Task: estimate the r2SCAN result for La2Pt5B (space group I4mm).
Answer: absolute value of eQV_zz/h at the boron nucleus 0.051 MHz and max. NQR freq. (B) 0.026 MHz

Task: estimate the r2SCAN result for CoIr (space group C2/m).
Answer: absolute value of eQV_zz/h at the iridium nucleus 23.4 MHz and max. NQR freq. (Ir) 11.8 MHz

Q: What does r2SCAN give for Ba2Pd3AuGe4 (space group P-4m2)?
A: The absolute value of eQV_zz/h at the gold nucleus is 136 MHz and the max. NQR freq. (Au) is 67.8 MHz.

Q: What does r2SCAN+rVV10 give for Sr3AuSn3Bi2 (space group P-62m)?
A: The absolute value of eQV_zz/h at the gold nucleus is 64.0 MHz and the max. NQR freq. (Au) is 32.0 MHz.

Q: What does r2SCAN+rVV10 give for CsTbHgSe3 (space group Cmcm)?
A: The absolute value of eQV_zz/h at the mercury nucleus is 173 MHz and the max. NQR freq. (Hg) is 87.8 MHz.

Q: What does r2SCAN+rVV10 give for Cs2HgBrCl3 (space group Immm)?
A: The absolute value of eQV_zz/h at the mercury nucleus is 76.6 MHz and the max. NQR freq. (Hg) is 39.0 MHz.

Task: estimate the r2SCAN result for NiIrSn2 (space group Pnnm).
Answer: absolute value of eQV_zz/h at the iridium nucleus 458 MHz and max. NQR freq. (Ir) 243 MHz

Q: What does r2SCAN+U give for Cu2AuF6 (space group C2/c)?
A: The absolute value of eQV_zz/h at the gold nucleus is 173 MHz and the max. NQR freq. (Au) is 86.5 MHz.

Q: What does r2SCAN give for Ba8Ni2Au (space group C2/m)?
A: The absolute value of eQV_zz/h at the gold nucleus is 114 MHz and the max. NQR freq. (Au) is 61.3 MHz.

Task: estimate the r2SCAN result for Zr2IrAl3 (space group P6_3/mmc).
Answer: absolute value of eQV_zz/h at the iridium nucleus 165 MHz and max. NQR freq. (Ir) 82.5 MHz

Task: estimate the r2SCAN result for RuIrZn6 (space group Pmm2).
Answer: absolute value of eQV_zz/h at the iridium nucleus 117 MHz and max. NQR freq. (Ir) 59.1 MHz

Q: What does r2SCAN give for Ba6NiPd (space group P-31c)?
A: The absolute value of eQV_zz/h at the nickel nucleus is 2.62 MHz and the max. NQR freq. (Ni) is 1.31 MHz.

Task: estimate the r2SCAN result for LiAuSe (space group Fddd).
Answer: absolute value of eQV_zz/h at the gold nucleus 583 MHz and max. NQR freq. (Au) 293 MHz

Task: estimate the r2SCAN+rVV10 result for ordered Cs1.5Rb0.5AuP (space group Pm).
Answer: absolute value of eQV_zz/h at the gold nucleus 801 MHz and max. NQR freq. (Au) 400 MHz

Q: What does r2SCAN+rVV10 give for RbIrCl6 (space group R-3m)?
A: The absolute value of eQV_zz/h at the iridium nucleus is 651 MHz and the max. NQR freq. (Ir) is 325 MHz.

Q: What does r2SCAN give for Li4Mg2HgTl (space group P-4m2)?
A: The absolute value of eQV_zz/h at the mercury nucleus is 4.79 MHz and the max. NQR freq. (Hg) is 2.39 MHz.

Task: estimate the r2SCAN+rVV10 result for Li2HgGa2I6 (space group P-1).
Answer: absolute value of eQV_zz/h at the mercury nucleus 763 MHz and max. NQR freq. (Hg) 382 MHz

Q: What does r2SCAN give for CaMnIrSi2 (space group I-4m2)?
A: The absolute value of eQV_zz/h at the manganese nucleus is 4.54 MHz, the max. NQR freq. (Mn) is 1.36 MHz, the principal EFG component Vzz at the Ir site is 4.26 ×10²¹ V/m², the asymmetry parameter of the electric field gradient at Ir is 0.00, the absolute value of eQV_zz/h at the iridium nucleus is 84.1 MHz and the max. NQR freq. (Ir) is 42.0 MHz.

Q: What does r2SCAN give for Zr2NiIr (space group Pmn21)?
A: The absolute value of eQV_zz/h at the iridium nucleus is 434 MHz and the max. NQR freq. (Ir) is 231 MHz.

Task: estimate the r2SCAN result for Ba4AuIn2 (space group I4/mmm).
Answer: absolute value of eQV_zz/h at the gold nucleus 75.9 MHz and max. NQR freq. (Au) 38.0 MHz

Task: estimate the r2SCAN result for PdAu2Zn2 (space group R-3m).
Answer: absolute value of eQV_zz/h at the gold nucleus 11.0 MHz and max. NQR freq. (Au) 5.48 MHz

Q: What does r2SCAN give for Ca3NiAu (space group C2/m)?
A: The absolute value of eQV_zz/h at the gold nucleus is 181 MHz and the max. NQR freq. (Au) is 93.2 MHz.

Task: estimate the r2SCAN result for SrIr4Ge6 (space group I-42m).
Answer: absolute value of eQV_zz/h at the iridium nucleus 230 MHz and max. NQR freq. (Ir) 115 MHz

Q: What does r2SCAN give for Zr4AuGe (space group P4/mcc)?
A: The absolute value of eQV_zz/h at the gold nucleus is 126 MHz and the max. NQR freq. (Au) is 63.0 MHz.